According to mTASK, the I2KTl (11-20) surface in R-3m, no. 166 (film 12.3 angstroms in thickness) has a computed minimum direct band gap of 5.081 eV.